Simulation summary

gaseous VO(NH2)3⁺, doublet, cation of: triamidooxovanadium
functional: ωB97X-D3(BJ)
zero-point energy: 2.178 eV

gaseous RhBr2, name: rhodium dibromide
functional: ωB97X-D3(BJ)
zero-point energy: 0.040 eV

gaseous MoCl2(NCMe)⁺, quartet, rearranged, cation of: (acetonitrile)dichloromolybdenum
functional: ωB97X-D3(BJ)
zero-point energy: 1.350 eV

gaseous P(tBu), name: (tert-butyl)phosphorus
functional: ωB97X-D3(BJ)
zero-point energy: 3.321 eV

gaseous Pt(acac), name: (acetylacetonato)platinum
functional: ωB97X-D3(BJ)
zero-point energy: 3.078 eV

gaseous AlH3(SMe2)⁺, doublet, cation of: (dimethyl sulfide)trihydridoaluminium
functional: ωB97X-D3(BJ)
zero-point energy: 2.617 eV

gaseous RhH(PF3)4⁺, doublet, cation of: hydridotetrakis(trifluorophosphine)rhodium
functional: ωB97X-D3(BJ)
zero-point energy: 1.428 eV

gaseous Ir(PF3)2⁻, singlet, anion of: bis(trifluorophosphine)iridium
functional: ωB97X-D3(BJ)
zero-point energy: 0.547 eV

gaseous GeCl(NH2)⁻, doublet, anion of: amidochlorogermanium
functional: ωB97X-D3(BJ)
zero-point energy: 0.696 eV
lowest harmonic wavenumber: 161 cm-1
highest harmonic wavenumber: 3585 cm-1

gaseous Al(NCO)3, name: tris(isocyanato)aluminium
functional: ωB97X-D3(BJ)
zero-point energy: 1.143 eV

gaseous SiFCl⁺, doublet, cation of: chlorofluorosilylene
functional: ωB97X-D3(BJ)
zero-point energy: 0.118 eV

gaseous RuMe(CO)2⁻, singlet, anion of: dicarbonyl(methyl)ruthenium
functional: ωB97X-D3(BJ)
zero-point energy: 1.365 eV

gaseous SeCl(OiPr), name: chloro(isopropoxo)selenium
functional: ωB97X-D3(BJ)
zero-point energy: 2.732 eV

gaseous Ta(O)H(OiPr)2⁺, doublet, rearranged, cation of: hydridodiisopropoxooxotantalum
functional: ωB97X-D3(BJ)
zero-point energy: 5.732 eV

gaseous Ge(OH)(dmamp)⁺, doublet, cation of: (1-dimethylamino-2-methyl-2-propoxo)(hydroxo)germanium
functional: ωB97X-D3(BJ)
zero-point energy: 5.901 eV

gaseous Et2O⁺, doublet, cation of: diethyl ether
functional: ωB97X-D3(BJ)
zero-point energy: 3.633 eV